Formula, Case, Functional, Remark, Quadrupole coupling eQVzz/h of ⁶³Cu [MHz]
α-aluminum oxide, "calcium–copper complex (Ca_Al–Cuᵢ), charge +1, spin 1/2, about C1 symmetry, nucleus: Cu with 6 O at 1.86 to 2.03 Å and 2 Al at 2.23 to 2.27 Å, part of the defect and with the most spin", DD-PBE0 on HSE06 geometries, not checked against measurements, -124
zinc(II) oxide, "copper–sodium complex (CuZn–NaZn), charge -1, spin 1/2, about Cs symmetry, nucleus: Cu with 4 O at 1.86 to 2.00 Å, part of the defect and with the most spin", DD-PBE0 on HSE06 geometries, not checked against measurements, 118